Calculated properties

Task: estimate the HSE result for H at a regular As–As bond near the interface of Al2O3 on GaAs(001) with an As-terminated surface (1.0 Å into the GaAs from interface 1, the upper As-terminated (001) face of GaAs against Al2O3) (remark: one site in one model; a metastable level; includes a wider rearrangement of the stack; this method missed its lab check).
Answer: trap energy E_T − E_V for the +1/0 transition, with respect to the GaAs valence band 0.33 eV

Task: estimate the TASK result for an interface-adjacent H interstitial in the HfO2/GaAs(110) heterostructure (0.0 Å into the GaAs from interface 2, the lower (110) face of GaAs against HfO2, bonded to 1 H at charge +1, bonded to 1 Hf at charge -1) (remark: one site in one model; a metastable level in HSE06; the defect moves or rebonds away from this site; the same calculation in HSE06 missed its lab check).
Answer: trap energy E_T − E_V for the +1/0 transition, with respect to the GaAs valence band 1.26 eV and trap energy E_T − E_V for the 0/-1 transition, with respect to the GaAs valence band 0.34 eV